formula & space group & system & theory & remark & result \\
\hline
gaseous PH2(NEt2) & - & name: (diethylamino)phosphine & ωB97X-D3(BJ) & - & shortest P-H distance (center to ligand) 1.418 Å; longest P-H distance (center to ligand) 1.432 Å; P-N distance 1.699 Å; H-P-H angle 93 degrees; smallest H-P-N angle 100 degrees; largest H-P-N angle 102 degrees \\
the gas-phase dissociation CH2CN → CN + CH2 & - & parent molecule: cyanomethyl radical & ωB97M-V//ωB97X-D3(BJ) & not checked against measurements; unsure, as CCSD(T) disagrees & bond dissociation energy at 0 K 6.17 eV \\
clean Mo(110) & - & reaction Mo(NMe2)4 → Mo(NMe2)3* + NMe2* (Mo(NMe2)4 = tetrakis(dimethylamido)molybdenum) at a full inhibitor layer of bis(dimethylamino)dimethylsilane (bound by SiMe2(NMe2)2 → SiC6H17N2* + ½ H2; 2.0 per nm²), less one molecule per cell,, lateral cell area 1.54 nm², under 10 Pa of gas & transition-state theory on optB88-vdW//r²SCAN+rVV10 & not checked against measurements; from a constrained structure, not a true saddle; the inhibitors move aside, over an unknown barrier; the product can fall back, so it assumes a further step that takes 1 s; with estimated vibrations & log10 of the net rate per site in s⁻¹, ignoring competing reactions (150 °C) 3.9; log10 of the net rate per site in s⁻¹, ignoring competing reactions (250 °C) 1.5; log10 of the net rate per site in s⁻¹, ignoring competing reactions (350 °C) -1.5 \\
(0001)-oriented β-Si$_3$N$_4$ with surface concentrations of 6.0 × 10¹⁴ NH$_2$/cm² and 6.0 × 10¹⁴ NH/cm² & - & surface N atom (bonded to 2 H, and to Si of the adsorbate; accepting an H bond from N, donating an H bond to N; 0.9 Å above the adsorbate-free surface's top heavy atom) beside reacted SiCl2 (turned into Cl2H2NSi (with NH2 from the slab, on Si)), adsorbed at an areal density of 0.67/nm² & r²SCAN ΔSCF on r²SCAN+rVV10 geometries & its lab check passed, but had no case like this; other products may be lower & core-level N 1s binding energy (from the vacuum level of the adsorbate-free surface, calibrated to one measured line) 402.57 eV; core-level N 1s binding-energy shift (relative to the substrate's own line) 2.15 eV; initial-state part of the N 1s shift (relative to the substrate's own line) 1.32 eV; final-state (screening) part of the N 1s shift (relative to the substrate's own line) 0.83 eV \\
tetragonal WSi$_2$ & I4/mmm, no. 139 & free-standing 0.91 nm thick (110) film, 4 monolayers & r2SCAN meta-GGA & not checked against measurements & excess energy over the bulk crystal (0 K) 0.444 eV/atom; excess energy per nominal surface area (0 K) 2.41 J/m² \\
clean ($\bar{1}$11)-oriented monoclinic ZrO$_2$ surface & - & C atom (bonded to 3 H and N, and to Zr of the surface) of intact adsorbed HfCp(NMe2)3, adsorbed at an areal density of 0.75/nm² & HSE06 ΔSCF on r²SCAN+rVV10 geometries & not checked against measurements & core-level C 1s binding-energy shift (relative to C bonded to 3 H and N in gaseous HfCp(NMe2)3) 0.16 eV \\
Si(100)-(2×1), with one OH and one H on each dimer, and every OH on the same side of the row & - & surface O atom (bonded to Si; accepting an H bond from O; 0.1 Å above the adsorbate-free surface's top heavy atom) beside reacted 1,3-dimethylimidazol-2-ylidene (turned into C5H9N2 (with H from the slab, with no bond to the surface)), coverage 0.85 per nm² & PBEsol ΔSCF on r²SCAN+rVV10 geometries & other products may be lower & core-level O 1s binding energy (from the vacuum level of the adsorbate-free surface, calibrated to one measured line) 533.64 eV \\
gas-phase dissociation RhMeF → RhF + CH3 & - & - & r²SCAN-D4//ωB97X-D3(BJ) & not checked against measurements; an electronic state is unsure & bond dissociation energy at 0 K 2.27 eV \\
initially bare MgO(100), after adsorbing 11.4 HF per nm² & - & 1.41 nm² cell & r²SCAN+rVV10 & a rebuilt layer, which a real surface needn't reach & mean Bader charge before the modification (surface Mg bonded to 1 F of the added atoms) 1.74 e; mean Bader charge after the modification (surface Mg bonded to 1 F of the added atoms) 1.75 e; mean length of the intact back bonds to O before the modification (surface Mg bonded to 1 F of the added atoms) 2.102 Å; mean length of the intact back bonds to O after the modification (surface Mg bonded to 1 F of the added atoms) 2.109 Å \\
Ge–O bond cleavage in GeF$_3$-OGe(OH)$_3$ (a cluster model of GeO$_2$) by HF together with H$_3$O⁺ in aqueous solution & - & with 3 extra water molecules treated explicitly, 1 mol L⁻¹ preassembled etchant, via an associative pathway & ωB97M-V/SMD//B3LYP-D4 & this method missed its lab check & electronic energy of the reactant complex relative to the separated reactants -43.6 kJ/mol; electronic energy of the first transition state relative to the separated reactants (Ge-O forms) -42.8 kJ/mol; electronic energy of the first intermediate relative to the separated reactants (adduct) -86.6 kJ/mol; electronic energy of the second transition state relative to the separated reactants (Ge-F forms and H transfer) -64.4 kJ/mol; electronic energy of the second intermediate relative to the separated reactants (adduct) -123.8 kJ/mol; electronic energy of the third transition state relative to the separated reactants (H transfer) -123.6 kJ/mol \\
ionizing electron–RhF(CO)$_2$ collision producing RhF(CO) + CO⁺ + 2e in the gas phase & - & - & CCSD(T)//ωB97X-D3(BJ) & not checked against measurements; a ground state's spin is unsure & thermochemical threshold energy at 0 K 15.92 eV \\
ZnInGaO4 & R3m & Pt on Zn's site & DD-RSH-CAM & spin-orbit coupling matters here, and is left out; less sure for a partly filled d or f shell; the carriers may be the host's own; a charge may not be stable; the host's gap may be too wide & transition level above valence band (+4/+3) 0.31 eV; transition level below conduction band (+4/+3) 4.16 eV \\
SiF$_4$/Ir(211) adsorption system & - & - & r²SCAN+rVV10//rev-vdW-DF2 & the same calculation in rev-vdW-DF2 missed its lab check on binding energies & harmonic free energy of adsorption at 10 Pa (200 °C) 0.70 eV; harmonic free energy of adsorption at 10 Pa (300 °C) 0.90 eV; harmonic free energy of adsorption at 10 Pa (400 °C) 1.11 eV \\
Re adatom on free-standing 1H-MoS$_2$ monolayer with a MoS_6 vacancy, one Mo removed with all six nearest S & - & as adsorbed & r²SCAN+rVV10 & this method missed its lab check & distance from the sheet's mid-plane 0.33 Å \\
surface-bound CHNC on IrSi (011) in the b < a < c axis setting, Si-terminated & - & - & rev-vdW-DF2 & this method missed its lab check & formation energy (against CH4(g), NH3(g) and H2(g)) 3.77 eV \\
gaseous SiMe3(NCO) & - & name: (isocyanato)trimethylsilane & ωB97M-V//ωB97X-D3(BJ) & - & C 2p share of the orbital emptied by vertical ionization 35 %; N 2p share of the orbital emptied by vertical ionization 34 %; O 2p share of the orbital emptied by vertical ionization 20 %; Si 3p share of the orbital emptied by vertical ionization 4 %; root-mean-square radius of the orbital emptied by vertical ionization 2.2 Å \\
non-crystalline In–Ga–Zn oxide with [In]:[Ga]:[Zn] = 5:1:3 & - & O atom (bonded to 2 In and 2 Zn; 3.54 Å from the defect) at interstitial H (charge -1; as H on metal; nearest metals In at 1.8 Å, Zn at 1.9 Å, In at 2.3 Å, Ga at 2.5 Å and Zn at 3.4 Å) & r2SCAN meta-GGA & not checked against measurements; a learned potential made the glass; usually not the lowest form at this charge; without the cell's charged background, about 0.2 eV higher per unit of positive charge; with the core hole its sign may differ & initial-state O 1s binding-energy shift (relative to its element's mean in the defect-free film) -0.13 eV; initial-state O 1s binding-energy shift (relative to the same atom without the defect) 0.05 eV \\
clean Cu(111) & - & tetrakis(tert-butoxo)hafnium adsorbed on a full inhibitor layer of pyridine (bound by pyridine → C5H4N* + ½ H2; 4.7 per nm²), A = 1.48 nm² per cell & optB88-vdW//r²SCAN+rVV10 & not checked against measurements & molecular adsorption energy (negative if bound) -1.17 eV \\
the aqueous cleavage of the Si-O bond of Si(OH)3-OAl(OH)2(H2O) (a cluster model of a silicate of Al) by acid hydrolysis with H3O⁺ & - & 3 further explicit waters, etchant at 1 mol/L, associative path & ωB97M-V/C-PCM//B3LYP-D4 & this method missed its lab check; in ωB97M-V/SMD it lies below a neighboring minimum, so is no barrier from that side; includes the metal's uptake of water; the metal may hold too few waters; forms with a further bridge, which can be much lower, were left out & Gibbs energy of the first transition state relative to the separated reactants (Si-O forms and 2 H transfers, 25 °C) 39.3 kJ/mol \\
thermal ALD of MoSi2 on Si-terminated tetragonal MoSi2(112) from MoI4, then SiH4, then H2 & - & doses: 10 Pa for 2 s then 100 Pa for 10 s then 100 Pa for 10 s, with 5 s purges & a mean-field microkinetic model on optB88-vdW//rev-vdW-DF2 (worse than guessing on published processes) & this model missed its lab check; growth from the precursor alone may be false; saturation is unsure, as dense layers rebuild the surface; no growth of MoSi2, with solid MoI2 favoured; that may be false, as this functional puts deposition too far uphill; not yet steady & net Mo growth per cycle (100 °C) 0.0072 atoms/nm²; net Si growth per cycle (100 °C) -0.0054 atoms/nm² \\
GaN & - & platinum on the gallium site & DD-RSH-CAM & - & distance from the Pt atom to its nearest neighbour, N (charge 0) 2.09 Å; displacement of the Pt atom from the lattice site (charge 0) 0.02 Å; distance from the Pt atom to its nearest neighbour, N (charge -1) 2.11 Å; displacement of the Pt atom from the lattice site (charge -1) 0.25 Å; distance from the Pt atom to its nearest neighbour, N (charge -2) 2.05 Å; displacement of the Pt atom from the lattice site (charge -2) 0.51 Å \\
Ne + Ba system (two neutral atoms in free space) & - & lowest-energy electronic solution found, classical scattering integral over the repulsive part of the pair potential, energy as E$_{CM}$ & scalar-relativistic r²SCAN & not checked against measurements; the basis may hold a barely bound electron too tightly & momentum-transfer cross section (at 3000 eV) 0.498 Å² \\
loss of H⁺ from [Ru(SO$_4$)(H$_2$O)$_5$]⁺ to give [Ru(SO$_4$)(OH)(H$_2$O)$_4$] in water & - & ligand, in any protonation state: sulfate & ωB97M-V/SMD//B3LYP-D4 with no outer waters and a literature proton hydration energy & this method missed its lab check; the method's mean absolute error on like measurements is 4.1 log units & pKa at 25 °C -1.7; standard Gibbs energy of reaction at 25 °C -9.5 kJ/mol \\
Sn(NMe2)4 adsorbed on bare Rh(111) & - & coverage 1.01 per nm², reacted: split into SnC6H18N3 (on Rh) and C2H6N (on Rh), 1 Sn-N bond opened & r²SCAN+rVV10 & this method missed its lab check; other products may be lower & reactive adsorption energy from the gas (negative if exothermic) -5.07 eV \\
tetragonal (P42/nmc) ZrO$_2$ with uncompensated O vacancies on 4.69% of the O sites & - & fully relaxed Zr$_{32}$O$_{61}$ supercell & r²SCAN+rVV10 & not checked against measurements & mean optical permittivity 5.87 \\
gaseous HfClBr3⁻ & - & doublet, anion of: tribromochlorohafnium & ωB97X-D3(BJ) & - & zero-point energy 0.082 eV; lowest harmonic wavenumber 41 cm-1; highest harmonic wavenumber 326 cm-1 \\
amorphous SiO$_2$ with a surface OH density of 4.1 nm⁻² & - & etch step (*O)2SiF2 + PF3(g) → (*O)SiF3 + *OPF2 (PF3 breaking the Si-O back bond; once the site has reacted with 1 HF), Si site, starting coordination 2 F (1.57, 1.58 Å) + 2 O (1.60, 1.61 Å), rupture of the 1.61 Å bond, lateral cell area 1.45 nm² & r²SCAN+rVV10 & not checked against measurements; one patch of a glass that a learned potential made; one site of one small amorphous model; the surface is metastable, as it has a lower form & adsorption energy before reaction (negative if bound) -0.56 eV; reaction energy (from the separated reactants to the product) -0.30 eV; reaction energy (from the separated reactants to the product, at the best site found) -0.35 eV \\
antimony-doped 4H-SiC (P6_3mc) containing 3.0×10²¹ cm⁻³ of substitutional Sb_Si (6.25% of that sublattice) & - & uncharged dopants in a regular array, each on a quasi-cubic site next to 4 carbon atoms, r2SCAN lattice as before doping, 3m symmetry at the dopant, SOC ignored & LAK on r²SCAN geometries & not checked against measurements; another form is close in energy, and other methods may prefer it & dopant scattering potential for electrons (rms matrix element times cell volume, between states 1.18 Å⁻¹ apart and 0.00 eV from the band edge) 15 eV Å³ \\
vacant O site near the boundary between non-crystalline HfO$_2$ and non-crystalline InGaZn$_4$O$_7$ & - & at a depth of 0.2 Å in amorphous HfO$_2$ from interface 1 & HISS & one site in one model; shallow levels aren't counted; the defect moves or rebonds away from this site; a lower structure may be missing & stable charge across the gap of amorphous InGaZn4O7 2 e \\
adsorbate-free AlAs(110) & - & reaction Bi (adatom) + As (top layer) → Bi (top layer) + As (adatom) (an adatom's exchange into the top layer), A = 1.36 nm² per surface cell & transition-state theory on rev-vdW-DF2//r²SCAN+rVV10 & not checked against measurements; a lower path may exist & log10 of the rate constant of crossing the barrier in s⁻¹ (400 °C) 0.7; log10 of the rate constant of crossing the barrier in s⁻¹ (550 °C) 2.8; log10 of the rate constant of crossing the barrier in s⁻¹ (700 °C) 4.3 \\
gas-phase reaction WCl4 + NH3 → WCl3(NH2) + HCl & - & - & ωB97M-V//PBE0-D3(BJ) & not checked against measurements & reaction enthalpy at 298 K 38.6 kJ/mol; Gibbs energy of reaction at 298 K and 1 bar 34 kJ/mol; Gibbs energy of reaction at 500 K and 1 bar 29 kJ/mol; Gibbs energy of reaction at 700 K and 1 bar 24 kJ/mol \\
amorphous Si2N2O with 1.7 NH2, 3.4 OH and 3.4 NH per nm² & - & reaction O-H* + RuO4 → O-RuO3(OH)*, 1.18 nm² cell & r²SCAN+rVV10 & this method missed its lab check on barriers; its edge-sharing tetrahedra may be unusually reactive; one patch of a glass that a learned potential made; the slab has a lower form & transition-state energy (relative to the separated reactants) 0.51 eV \\